Calculated properties

(101) surface of α-cristobalite SiO2 with 4.9 Q³ silanols per nm², reaction O-SiHCl2* + NH2 → O-SiCl2* + NH3 (hydrogen abstraction by a radical; following O-H* + SiHCl3 → O-SiHCl2* + HCl; the grafted Si is bonded to one O of the surface), periodic cell with a 1.63 nm² cross section / HSE06-D3(BJ)//r2SCAN+rVV10 with a CCSD(T) cluster correction (remark: not checked against measurements; depends by tenths of an eV on whether the radical is hydrogen-bonded; depends on whether the radical takes a hydrogen bond) / activation barrier (from the adsorbed state) 0.27 eV / transition-state energy (relative to the separated reactants) 0.24 eV / reverse barrier (from the adsorbed products) 0.92 eV / overall barrier (largest rise from any state to a later one, desorption included) 0.27 eV
Si(100)-(2×1):Cl with one Cl on each dimer atom, etch step Cl2(g) → Cl (held as an anion, near the surface but with no covalent bond to it) + Cl (on the site's own Si and its neighbour Ge), with the surface's Si-Ge (the named bond) parted (the first reaction of Cl2 near the Si-Ge dimer bond of (*Ge)2(*GeCl)SiCl; Ge in place of three of the site's Si neighbours), lateral cell area of 1.18 nm² / RPBE//r2SCAN+rVV10 (remark: r2SCAN+rVV10 missed its lab check on barriers; another bond may react more easily) / activation barrier (from the adsorbed state) 1.09 eV / transition-state energy (relative to the separated reactants) 1.21 eV / reverse barrier 0.35 eV / overall barrier (largest rise from any state to a later one) 1.21 eV